Simulation summary

Au6 Ba2 Ga1 Ge1 in #71 / r²SCAN / DOS at EF with SOC: 0.30 per eV per atom
Ga1 Na1 Po2 in #140 / r2SCAN+rVV10 / DOS at EF with SOC: 0.06 per eV per atom
Sr2Pt4InGe3 in P-4m2 / r²SCAN / DOS at EF with SOC: 0.53 per eV per atom
Ni1 Pt14 Ru1 in #38 / r²SCAN / DOS at EF with SOC: 1.31 per eV per atom / atomisation energy per atom including spin-orbit effects: 5.15 eV per atom
Sc2W3Si4 in Pnma / r²SCAN / DOS at EF with SOC: 0.29 per eV per atom / atomisation energy per atom including spin-orbit effects: 6.07 eV per atom
In1 Sb3 Zn3 in #148 / r2SCAN+rVV10 / DOS at EF with SOC: 0.31 per eV per atom
Hf2Ti3Bi in Fmmm / r²SCAN / DOS at EF with SOC: 0.83 per eV per atom
BiCu6O8Br in Fm-3m / r²SCAN / DOS at EF with SOC: 0.04 per eV per atom
Au1 Ge2 in #15 / r²SCAN / DOS at EF with SOC: 0.36 per eV per atom
Hf1 Sc3 Si8 in #25 / r²SCAN / DOS at EF with SOC: 0.29 per eV per atom / atomisation energy per atom including spin-orbit effects: 5.13 eV per atom
As1 Bi1 Ca2 in #123 / r2SCAN+rVV10 / DOS at EF with SOC: 0.41 per eV per atom
YbAuIn in P-62m / r²SCAN / DOS at EF with SOC: 1.69 per eV per atom